Computed values

Q: What does r²SCAN+SOC give for IrAgCu2 (Pmm2)?
A: The energy of formation is 0.25 eV/atom.